Computed values

Within GLLB-SC, Zn4Cd2Te5Se [Cm, No. 8] is found to have an electron band mass of 0.10 m_0.
KAcSeTe [R3m, No. 160] was studied in r2SCAN+D3(BJ), where its electron band mass equals 0.54 m_0.
K4H4TeSSe2 [Cm, No. 8] was studied in HSE12s, where its electron band mass equals 0.37 m_0.
Within TASK, BaSnSSe [Pmm2, No. 25] is found to have an electron band mass of 0.35 m_0.
Ba2Ag2S2Se [C2/m] was studied in AM05, where its electron band mass equals 0.26 m_0.
Within PBEsol, K4H4Te3S [P1, No. 1] is found to have an electron band mass of 0.18 m_0.
RbBiTe2 [R-3m, No. 166] was studied in mBJ, where its electron band mass equals 0.21 m_0.
LuZrSbO6 [P312, No. 149] was studied in LDA, where its electron band mass equals 0.45 m_0.
Within optB88-vdW, K2MoOF5 [I4mm] (remark: doubtful) is found to have an electron band mass of 7.09 m_0.
Within M11-L, B3NP2 [Imm2] is found to have an electron band mass of 0.36 m_0.
Na2SiTeO6 [R3, No. 146] was studied in LDA, where its electron band mass equals 0.50 m_0.
Na4Be4AsP3 [Imm2, No. 44] was studied in PBEsol (remark: doubtful), where its electron band mass equals 0.55 m_0.